Simulation summary

Tl<sub>2</sub>TeS<sub>2</sub> (space group Pnnm) by DFT (PBE) -> net magnetic moment 0.0 μB/atom